formula	symmetry	case	theory	remark	result
ordered In0.5Al0.5P	P-4m2	O at an interstitial site (O_i)	DD-RSH-CAM	a lower state may be missing; this method missed its lab check	trap level E_t − E_v (2-/0) 1.83 eV; trap depth E_c − E_t (2-/0) 0.55 eV
fluorinated m-HfO2(001) with 7.6 bridging F/nm²	-	N atom (bonded to 3 H, and to Hf of the surface; donating an H bond to O) of intact adsorbed NH3, surface coverage 0.95 nm⁻²	r2SCAN+rVV10	one of several forms of this termination; the surface is metastable, as it has a lower form	length of the N–H bond 1.02 Å; d(N–Hf_surf) 2.33 Å; H···O hydrogen-bond length (as donor) 2.15 Å; z coordinate relative to the highest non-hydrogen atom of the slab without adsorbate 1.0 Å
O dangling bond (backed by one Al and one H) near the interface of amorphous Al2O3 on monolayer WSe2	-	0.9 Å into the amorphous Al2O3 from interface 2, total charge 0, reaction: O-H + H′2 → O-H′ + HH′	HISS + transition-state theory with a kT/h prefactor	one path at one site in one model; an end point may not be fully relaxed; more than one step, with one saddle converged; not checked against measurements	lg(k_f/s⁻¹), ZPE-corrected, at 125 °C -8.5; lg(k_f/s⁻¹), ZPE-corrected, at 400 °C 0.5; log10 k_r (s⁻¹, ZPE-corrected, T = 125 °C) -8.5; log10 k_r (s⁻¹, ZPE-corrected, T = 400 °C) 0.5
gaseous NiF(iPr-amd)	-	name: (N,N'-diisopropylacetamidinato)fluoronickel	ωB97X-D3(BJ)	-	Ni Hirshfeld charge 0.41 e; F Hirshfeld charge -0.37 e; Hirshfeld charge of the N,N'-diisopropylacetamidinate ligand -0.04 e; Hirshfeld atomic spin population of nickel 1.67; Hirshfeld atomic spin population of fluorine 0.10; Hirshfeld spin population on the N,N'-diisopropylacetamidinato ligand 0.23
Si–N bond scission by aqueous HF/HCl in the SiN_x model cluster Si(NH2)F2-NHSiH3	-	explicit solvation by 3 extra waters, 1 molar etchant in preassociated form, associative channel	r2SCAN-D4/SMD//B3LYP-D4	this method missed its lab check; in ωB97M-V/SMD it lies below a neighboring minimum, so is no barrier from that side	Gibbs energy ΔG of transition state 3 (silicon–oxygen bond formation) at 25 °C with respect to the reactants at infinite separation -47.6 kJ/mol
c-Si	-	Zn–Cr defect pair (Zn_Si–Cr_i), charge -1, spin 5/2, about C3v symmetry, nucleus: Si with 3 Si at 2.34 to 2.38 Å, 1 Zn at 2.45 Å and 1 Cr at 2.68 Å, 2.68 Å from the atom with the most spin, mean of 3 alike	HSE06	rough, as it's sensitive to the k-mesh; the isotropic part lacks core polarization	smallest-magnitude principal value of the ²⁹Si hyperfine tensor 0.95 MHz; intermediate-magnitude principal value of the ²⁹Si hyperfine tensor 5.24 MHz; silicon-29 hyperfine interaction along the principal axis of strongest coupling 6.04 MHz
InGaZnO4	P2/m	F–Li defect pair (F_O–Li_Zn), cations ordered, O site, first shell of 3 In + 1 Zn with mean distance 2.12 Å, m_tot = 1 μB at q = +1 and 0 μB at q = 0, metastable (not lowest-energy) state at q = +1	HSE06	-	generalised configuration coordinate offset ΔQ between the +1 and 0 charge states 2.69 amu^½ Å; maximum atomic displacement between charge states +1 and 0 0.14 Å
loss of one F atom from adsorbed SiF2I to the Co/Si-terminated CoSi2(110) surface, leaving SiFI* and F*	-	-	rev-vdW-DF2	-	F-Si bond length in the transition state (breaking bond) 2.48 Å; magnitude of the imaginary frequency at the transition state in the rigid-slab approximation 29 1/cm; net Bader charge of the adsorbate at the transition state -0.58 e; ZPVE correction to the forward barrier height -0.03 eV